Q: What does r²SCAN give for an O atom (bonded to 1 In, 1 Ga and 1 Zn; 3.25 Å from the defect) at interstitial H (charge +1; as a hydroxyl; nearest metals In at 2.6 Å, Zn at 2.7 Å, In at 2.7 Å, In at 2.7 Å and In at 2.8 Å) in amorphous 2:1:2 indium-gallium-zinc oxide (remark: not checked against measurements; a learned potential made the glass; without the cell's charged background, about 0.2 eV higher per unit of positive charge; with the core hole its sign may differ)?
A: The initial-state O 1s core-level binding energy shift relative to the O average in the defect-free film is -0.05 eV and the initial-state oxygen 1s core-electron binding energy minus that of the same atom without the defect is 0.01 eV.

Q: What does ωB97M-V//ωB97X-D3(BJ) give for gaseous CClBr3 (name: tribromochloromethane) (remark: not checked against measurements; the ion is at best metastable)?
A: The adiabatic ionisation potential (AIP) for forming the rearranged cation is 10.12 eV.

Q: What does transition-state theory on r2SCAN+rVV10 give for the reaction Ru(tmm)(CO)3 → Ru(tmm)(CO)2* + CO (Ru(tmm)(CO)3 = tricarbonyl(trimethylenemethane)ruthenium) at a full inhibitor layer of acetic acid (bound by AcOH + OH* → C2H3O2* + H2O; 5.7 per nm²) on wurtzite CoO(0001) with 5.7 bridging OH per nm² (a model of cobalt's native oxide) (1.40 nm² cell, gas at 10 Pa) (remark: not checked against measurements; from a constrained structure, not a true saddle; the final products' energy is unknown; with estimated vibrations)?
A: The base-10 logarithm of the per-site net rate in s⁻¹ at 150 °C, assuming no competing reactions is -59.0, the base-10 logarithm of the per-site net rate in s⁻¹ at 250 °C, assuming no competing reactions is -47.9 and the base-10 logarithm of the per-site net rate in s⁻¹ at 350 °C, assuming no competing reactions is -40.3.

Q: What does r²SCAN give for an In atom (bonded to 5 O; to 6 O without the defect; 2.56 Å from the defect) at an O vacancy holding one H (charge -1; as H on metal; the missing O was bonded to 3 In and 1 Ga; nearest metals In at 2.1 Å, In at 2.3 Å, Ga at 2.4 Å, In at 2.6 Å and Ga at 3.7 Å) in a-InGaZnO4 (remark: such values missed their lab check, which had only other elements; a learned potential made the glass; metals trap two of the electrons, and in HSE06 such forms are almost never as stable as charge +1)?
A: The ¹¹⁵In C_Q is -291 MHz and the asymmetry parameter of the nuclear quadrupole interaction is 0.60.

Task: estimate the PBEsol ΔSCF on r2SCAN+rVV10 geometries result for a C atom (in C2H6ClSi; bonded to 3 H and Si; one of 2 alike) of reacted SiMe2Cl2 (split into C2H6ClSi (on Ir) and Cl (on Ir)) on adsorbate-free Ir(111) (adsorption density 0.98 nm⁻²) (remark: not checked against measurements; other products may be lower).
Answer: core-level C 1s binding-energy shift (relative to C bonded to 3 H and Si in gaseous SiMe2Cl2, after adding the adsorbate-free surface's work function) -1.49 eV

Q: What does PBEsol ΔSCF on r2SCAN+rVV10 geometries give for a surface Hf atom (bonded to 6 O, and to Xe of the adsorbate; 1.2 Å below the adsorbate-free surface's top heavy atom) beside reacted XeF2 (split into Xe (on Hf) and 2 × F (on Hf)) on clean monoclinic HfO2(-111) surface (adsorption density 0.76 nm⁻²) (remark: its lab check passed, but had no case like this; its calibration, in a metal, may not carry over; other products may be lower; less sure for a transition metal in a compound)?
A: The BE(Hf 4f7/2) relative to E_vac of the surface prior to adsorption (single-line experimental calibration) is 21.42 eV.

Q: What does rev-vdW-DF2 give for antimony atom replacing sulfur in a free-standing 1T-HfS2 monolayer (remark: not checked against measurements)?
A: The neutral-defect formation energy with μ_Sb from solid Sb and μ_S from α-S is 3.35 eV.

Task: estimate the r²SCAN result for an O atom (bonded to 4 In; 3.86 Å from the defect) at an O vacancy holding one H (charge +1; as H on metal; the missing O was bonded to 2 In and 2 Ga; nearest metals In at 2.0 Å, Ga at 2.3 Å, In at 2.3 Å, Ga at 2.4 Å and In at 2.9 Å) in amorphous In-Ga-Zn oxide (In:Ga:Zn = 3:2:1) (remark: not checked against measurements; a learned potential made the glass; without the cell's charged background, about 0.2 eV higher per unit of positive charge; with the core hole its sign may differ).
Answer: initial-state O 1s core-level binding energy shift relative to the O average in the defect-free film -0.15 eV and initial-state oxygen 1s core-electron binding energy minus that of the same atom without the defect -0.01 eV

Task: estimate the r2SCAN-D4//ωB97X-D3(BJ) result for dissociative electron capture by Sn(NH2)2 in the gas phase giving Sn(NH2) + NH2⁻ (remark: not checked against measurements).
Answer: thermodynamic threshold energy at 0 K 2.55 eV

Q: What does r2SCAN+rVV10 give for the reaction BCl3(g) → BCl2* + Cl* (dissociative adsorption) at the two atoms of one dimer (bare Si and bare Si) on otherwise H-covered Si(001)-2×1 (2.36 nm² cell)?
A: The d_B-Si (new bond, final state) is 2.01 Å and the d_Cl-Si (new bond, final state) is 2.08 Å.

Q: What does GGA-PBEsol give for cubic rocksalt (B1) Al0.67Sc0.33N with 2.08% boron substitution on the cation sublattice (zero pressure, one Al31Sc16BN48 SQS) (remark: the same calculation in HSE06 missed its lab check)?
A: The calculated band gap (counting any defect levels) is 1.4 eV.

Q: What does GGA-PBEsol give for zinc blende ZnO doped with 41.7% Mg on the cation sites (zero pressure, one Zn28Mg20O48 SQS) (remark: not checked against measurements)?
A: The E − Ewz is 27.8 meV per formula unit.